We ran harmonic transition-state theory on optB88-vdW//rev-vdW-DF2 on Cu(hfac)(cod)* → Cu(cyclo[CH₂CH₂CHCHCH₂CHCHCH])(hfac)* + H* on Al-terminated θ-CuAl₂(001) at 1.6 CH₃CH(CH₂)CH₃ per nm² precoverage (1.83 nm² cell, cod: 1,5-cyclooctadiene, hfac: hexafluoroacetylacetonate) (remark: the same calculation in rev-vdW-DF2 missed its lab check on clean surfaces' barriers; the layer has a lower arrangement that the search missed; may be too fast, as any rise to the separated fragments isn't counted) and found that its log10 of the reactive uptake coefficient at 300 °C, excluding site blocking by the layer is 0.0.
We ran harmonic transition-state theory on RPBE//rev-vdW-DF2 on the reaction CH3CH(CH3)OH* → CH3C(CH3)OH* + H* on Ir(111) precovered with 1.9 (EtCp) per nm² (1.61 nm² cell) (remark: any barrier to entering the layer is left out; may be too fast, as any rise to the separated fragments isn't counted) and found that its log10 of the reactive uptake coefficient at 300 °C, excluding site blocking by the layer is -12.4.